## W-Co compound W7Co6 (R-3m), +2.4% biaxial (10-10) strain at constant perpendicular cell length
HSEsol results
electronic DOS in a window of about ±0.4 eV centered on the Fermi energy: 0.531 states/eV per atom

## Cd2SnS3 (Immm)
GGA-PBEsol results
bulk modulus B: 73 GPa

## MnIr3O8 (manganese iridium oxide) (R-3m)
LDA (VWN) results
electronic DOS in a window of about ±0.4 eV centered on the Fermi energy: 0.702 states/eV per atom
spin polarization P close to the Fermi level: 0.64 %
highest spin magnetic moment among all atomic sites: 2.676 Bohr magnetons

## Ta-V-Au-Ni compound TaVAu4Ni2 (C222)
GGA-PBEsol results
V/N: 14.9 Å³/atom

## W2Se (tungsten selenide) (C2/m), in the unit cell of Nb2Se
GGA-PBEsol results
mean NN distance: 2.626 angstrom
mean distance between the W site and its first-shell neighbors: 2.841 angstrom

## Ge2Bi2S5 (P-3m1)
LDA results
remark: doubtful: the gap is so narrow that the bands may be inverted
effective mass of electrons: 0.19 mₑ

## BaAg2SiS3Se (P1)
LDA results
calculated VBM–CBM gap: 0.70 eV

## AlNbO4 (aluminum niobium oxide) (P21212)
optPBE-vdW results
bulk modulus B: 201 GPa

## Ir-Ni compound IrNi (I41/amd)
r²SCAN results
V/N: 12.4 Å³/atom

## In2Se (indium selenide) (P-3m1)
BEEF-vdW results
remark: doubtful: it includes the strain energy of another functional's geometry
energy relative to the Pnnm phase: -53.54 meV per atom

## C6H7ClO3 (P1)
RPA@r²SCAN results
ΔHf: -0.26 eV per atom

## Ni9GaGe2 (I4/mmm), I4/mmm order with 56% unlike pairs
r²SCAN results
theoretical density: 9.304 g/cm^3
mean NN distance: 2.497 angstrom
lattice parameter a: 5.001 angstrom
unit cell dimension c: 21.22 angstrom